At the ωB97M-V//ωB97X-D3(BJ) level, the gas-phase dissociative ionization e⁻ + La(OH)(OiPr)2 → La(OH)(OiPr) + OiPr⁺ (rearranged) + 2 e⁻ (remark: not checked against measurements) shows an E<sub>th</sub> (thermochemical, 0 K) of 10.34 eV.

At the PBE0-D3(BJ)//ωB97X-D3(BJ) level, dissociative electron attachment to gas-phase Pt(CO)<sub>2</sub>(py) yielding Pt(CO)<sub>2</sub>⁻ and pyridine (py: pyridine) (remark: not checked against measurements) shows an E<sub>th</sub> (thermochemical, 0 K) of -0.41 eV.

According to B2GP-PLYP-D3(BJ)//ωB97X-D3(BJ), the gas-phase dissociative ionization e⁻ + GaMe(NMe2) → GaMe + NMe2⁺ (rearranged) + 2 e⁻ (remark: not checked against measurements) has an E<sub>th</sub> (thermochemical, 0 K) of 7.36 eV.

According to PBE0-D3(BJ)//ωB97X-D3(BJ), the gas-phase ion-pair formation e⁻ + TeH(SMe) → TeH⁻ + SMe⁺ (rearranged) + e⁻ (remark: not checked against measurements) has an E<sub>th</sub> (thermochemical, 0 K) of 8.10 eV.

At the ωB97M-V//ωB97X-D3(BJ) level, the gas-phase ion-pair formation e⁻ + Co(CO)2(NO)(thf) → Co(CO)2(thf)⁺ + NO⁻ + e⁻ (thf: tetrahydrofuran) (remark: not checked against measurements; spin-contaminated) shows an E<sub>th</sub> (thermochemical, 0 K) of 7.06 eV.

At the CCSD(T)//ωB97X-D3(BJ) level, the gas-phase dissociative electron attachment e⁻ + Si(NH2)(NMe2)2 → Si(NMe2)2 + NH2⁻ (remark: not checked against measurements) shows an E<sub>th</sub> (thermochemical, 0 K) of 1.73 eV.

According to r²SCAN-D4//ωB97X-D3(BJ), the gas-phase dissociative electron attachment e⁻ + TeMePh → TePh⁻ + CH3 (remark: not checked against measurements) has an E<sub>th</sub> (thermochemical, 0 K) of -0.08 eV.

At the CCSD(T)//ωB97X-D3(BJ) level, the gas-phase ion-pair formation e⁻ + GaMe3(OMe2) → GaMe3⁻ + Me2O⁺ + e⁻ (remark: not checked against measurements) shows an E<sub>th</sub> (thermochemical, 0 K) of 10.62 eV.

At the r²SCAN-D4//ωB97X-D3(BJ) level, the gas-phase dissociative electron attachment e⁻ + Hf(OMe)3(OSiMe3) → Hf(OMe)3 + OSiMe3⁻ (remark: not checked against measurements) shows an E<sub>th</sub> (thermochemical, 0 K) of 2.97 eV.

According to B2GP-PLYP-D3(BJ)//ωB97X-D3(BJ), the gas-phase ion-pair formation e⁻ + Ta(NtBu)(NMe2) → Ta(NtBu)⁻ + NMe2⁺ (rearranged) + e⁻ (remark: not checked against measurements; spin-contaminated) has an E<sub>th</sub> (thermochemical, 0 K) of 9.36 eV.

According to B2GP-PLYP-D3(BJ)//ωB97X-D3(BJ), the gas-phase dipolar dissociation e⁻ + Cr(C<sub>6</sub>H<sub>6</sub>) → C<sub>6</sub>H<sub>6</sub>⁺ + Cr⁻ + e⁻ (remark: not checked against measurements) has an E<sub>th</sub> (thermochemical, 0 K) of 8.93 eV.

According to ωB97M-V//ωB97X-D3(BJ), the gas-phase dissociative electron attachment e⁻ + Co(EtCp)(OH) → Co(OH)⁻ + EtCp (remark: not checked against measurements) has an E<sub>th</sub> (thermochemical, 0 K) of 2.34 eV.

At the r²SCAN-D4//ωB97X-D3(BJ) level, the gas-phase dissociative electron attachment e⁻ + Nb(iPr)F<sub>4</sub> → NbF<sub>4</sub>⁻ + iPr (remark: not checked against measurements) shows an E<sub>th</sub> (thermochemical, 0 K) of 0.76 eV.

According to r²SCAN-D4//ωB97X-D3(BJ), the gas-phase dissociative electron attachment e⁻ + In(OH)(Me-amd)2 → In(OH)(Me-amd)⁻ + Me-amd (Me-amd: N,N'-dimethylacetamidinato) (remark: not checked against measurements) has an E<sub>th</sub> (thermochemical, 0 K) of 1.32 eV.

At the CCSD(T)//ωB97X-D3(BJ) level, the gas-phase dissociative ionization e⁻ + InCl2(NC4H8) → InCl2⁺ + NC4H8 + 2 e⁻ (ligand: pyrrolidino) (remark: not checked against measurements) shows an E<sub>th</sub> (thermochemical, 0 K) of 10.58 eV.

According to CCSD(T)//ωB97X-D3(BJ), the gas-phase dissociative ionization e⁻ + Te(NH2)(NEt2) → Te(NH2) + NEt2⁺ (rearranged) + 2 e⁻ (remark: not checked against measurements) has an E<sub>th</sub> (thermochemical, 0 K) of 7.02 eV.

At the CCSD(T)//ωB97X-D3(BJ) level, the gas-phase ion-pair formation e⁻ + AuMe(PF3) → Au(PF3)⁺ + CH3⁻ + e⁻ (remark: not checked against measurements) shows an E<sub>th</sub> (thermochemical, 0 K) of 10.50 eV.

According to CCSD(T)//ωB97X-D3(BJ), the gas-phase dissociative ionization e⁻ + ZrCl4(NH3) → ZrCl4 + NH3⁺ + 2 e⁻ (remark: not checked against measurements) has an E<sub>th</sub> (thermochemical, 0 K) of 11.08 eV.

According to r²SCAN-D4//ωB97X-D3(BJ), the gas-phase electron-impact dissociative ionization e + La(OAc)<sub>3</sub> → La(OAc)<sub>2</sub>⁺ + OAc + 2e (remark: not checked against measurements) has an E<sub>th</sub> (thermochemical, 0 K) of 10.44 eV.

According to CCSD(T)//ωB97X-D3(BJ), the Cl⁻ + SnCl<sub>2</sub>(O<sub>2</sub>CH)⁺ ion-pair channel of gas-phase SnCl<sub>3</sub>(O<sub>2</sub>CH) under electron impact (remark: not checked against measurements) has an E<sub>th</sub> (thermochemical, 0 K) of 7.89 eV.

According to r²SCAN-D4//ωB97X-D3(BJ), the gas-phase dissociative electron attachment e⁻ + W(CO)4(NMe3) → W(CO)4⁻ + NMe3 (remark: not checked against measurements) has an E<sub>th</sub> (thermochemical, 0 K) of -0.40 eV.

According to ωB97M-V//ωB97X-D3(BJ), the gas-phase ion-pair formation e⁻ + Ni(vtms)(CO)3 → Ni(CO)3⁻ + SiMe3(vinyl)⁺ + e⁻ (vtms: vinyltrimethylsilane) (remark: not checked against measurements; the double hybrid and the other functionals disagree) has an E<sub>th</sub> (thermochemical, 0 K) of 8.95 eV.

According to B2GP-PLYP-D3(BJ)//ωB97X-D3(BJ), the gas-phase reaction e + Cr(C<sub>6</sub>H<sub>6</sub>)(CO)<sub>3</sub> → CO⁺ + Cr(C<sub>6</sub>H<sub>6</sub>)(CO)<sub>2</sub> + 2e (remark: not checked against measurements; the double hybrid and the other functionals disagree; a ground state's spin is unsure; spin-contaminated) has an E<sub>th</sub> (thermochemical, 0 K) of 17.63 eV.

According to ωB97M-V//ωB97X-D3(BJ), the gas-phase dissociative electron attachment e⁻ + Ti(CH2Ph)Cl3 → Ti(CH2Ph)Cl2⁻ + Cl (remark: not checked against measurements) has an E<sub>th</sub> (thermochemical, 0 K) of 2.19 eV.